Crystal; Space group; Case; Method; Remark; Result
Mo2RhNi; Pmmm; (110) surface, 11.0 Å film; HSE06; -; calculated band gap 0.00 eV
cubic Zr3GeO8; P-43m; -; PBEsol; -; bulk modulus 233 GPa
Ca2Sc2Sb2P; I4/mmm; (100) surface, 9.7 Å film; PBEsol; -; density of states within about 0.2 eV of the Fermi level 0.720 states/eV per atom
CaIr2GaSi; P4/nmm; (100) surface, 4.1 Å film; SCAN+rVV10; -; work function 3.97 eV
orthorhombic ScPtGe(001) surface; Pnma; 11.1 Å slab; r2SCAN; -; work function 3.45 eV
Ti5MoMn6; -; thin film exposing the (001) face, thickness ≈ 12 Å, indexed as {110} in the underlying cubic cell, Nb substituted for the outermost Ti; r2SCAN; doubtful; work function 4.45 eV
Mg8La; -; (110) film, about 14 Å thick ({100} on the underlying cubic axes), with Ca for the outermost Mg; HSE06; -; density of states within about 0.2 eV of the Fermi level 0.655 states/eV per atom
tetragonal Y2Pt2Bi(100) surface; P4/mbm; 3.9 Å slab; r2SCAN+SOC; -; calculated band gap 0.00 eV
rhombohedral La3AlS6; R3; -; r2SCAN; -; formation energy -2.08 eV/atom
monoclinic Ti2BiSb; P2_1; -; r2SCAN; -; formation energy -0.35 eV/atom
triclinic ReSTe; P-1; -; revTPSS; -; calculated smallest direct gap 0.897 eV
tetragonal Mg2LaInSi(100) surface; I4mm; 8.8 Å slab; r2SCAN; -; work function 3.62 eV
monoclinic Mg8C8GeN15; C2/m; two widely spaced dopants; r2SCAN; -; "net spin moment of the cell 2 μB; largest spin moment on one atom 0.093 μB; interaction energy of the pair (negative for attraction) -0.195 eV"
InGa3Te10; Cm; -; PET-OMAD-S+D3(BJ) (machine-learned potential); -; bulk modulus 31 GPa
L12 Ag3In; -; -; PET-MAD-S 1.6 (machine-learned potential); -; formation energy -0.03 eV/atom
Li5CuO4; C2/m; -; TPSS; doubtful: it includes the strain energy of another functional's geometry; formation energy -1.60 eV/atom
orthorhombic U2CrN3(010) surface; Immm; 7.4 Å slab; TM; doubtful; net magnetic moment 0.64 μB/atom
tetragonal TaNb2W3(101) surface; P4/mmm; 12.2 Å slab; HSE03; -; calculated band gap 0.00 eV
orthorhombic Sn3Ge8Si; Pmm2; neutral missing Sn atom (next to 2 Si and 2 Sn), 24-atom supercell, referenced to the pure elements; PBEsol; -; formation energy 1.60 eV
half-Heusler HfRhAs; F-43m; (110) surface, 10.6 Å film; PBEsol; -; surface energy 1.93 J/m2
rhombohedral ordered Zr0.375Ti0.625N; R-3m; -; PET-OMAD-S (machine-learned potential); -; "shear modulus (Hill average) 140.6 GPa; Young's modulus (Hill average) 355.1 GPa; elastic constant C11 420.3 GPa; elastic constant C12 132.0 GPa; elastic constant C13 188.8 GPa; elastic constant C33 382.3 GPa"
monoclinic Ga3PAs2(100) surface; C2; 11.8 Å slab; MS0; -; ionization energy 5.21 eV
cubic iron monoaluminide; Pm-3m; Hf substituting for Fe, 1 of 16 replaced; MGGAC; doubtful; "density of states within about 0.4 eV of the Fermi level 0.477 states/eV per atom; spin polarisation near the Fermi level -14.82 %; net spin moment of the cell 17.04 μB; largest spin moment on one atom 2.180 μB"
BaSeP2O8; C2/m; -; r2SCAN+D3(BJ); doubtful: it includes the strain energy of another functional's geometry; formation energy -2.09 eV/atom
hexagonal ScTi3In3(10-11) surface; P6_3/m; 7.8 Å slab; r2SCAN+D3(BJ)-ATM; doubtful: it includes the strain energy of another functional's geometry; surface energy 1.64 J/m2
orthorhombic Sc2InN; Cmcm; -; PET-OMAD-S (machine-learned potential); -; bulk modulus 101 GPa
tetragonal Cs2TlVSe4(100) surface; I-42m; 12.7 Å slab; WC; doubtful: it includes the strain energy of another functional's geometry; surface energy 0.15 J/m2
AuNiSb; F-43m; Hg substituting for Au, 1 in 8; rSCAN; -; density of states within about 0.4 eV of the Fermi level 0.521 states/eV per atom
monoclinic MgZn5S3Se3; Cm; -; HSE06; -; "calculated widest gap near the Fermi level 2.847 eV; calculated gap between filled and empty levels 2.847 eV"
MnCo4; I4/m; (110) surface, 7.7 Å film; HSE06; -; calculated band gap 0.00 eV
Zr2V3Mn; R-3m; Nb substituting for Zr, 1 in 8; HSEsol; -; density of states within about 0.4 eV of the Fermi level 0.779 states/eV per atom
monoclinic HfNbTi2C4(010) surface; Cm; 6.3 Å slab; r2SCAN; -; density of states within about 0.2 eV of the Fermi level 0.447 states/eV per atom